CH3OH adsorbed on the (111) surface of iridium precovered with 1.9 hfac per nm², 1.61 nm² cell, hfac: hexafluoroacetylacetonate
functional: rev-vdW-DF2
sum of net atomic Bader charges over the adsorbate: 0.16 e
Δφ on adsorption: -0.31 eV
ω_max of the adsorbate (harmonic): 3188 cm⁻¹

CH2OH on EtCp-precovered Rh(211) (1.7 EtCp/nm²), supercell area of 1.78 nm²
functional: rev-vdW-DF2
sum of net atomic Bader charges over the adsorbate: -0.12 e
Δφ on adsorption: -0.05 eV
ω_max of the adsorbate (harmonic): 3280 cm⁻¹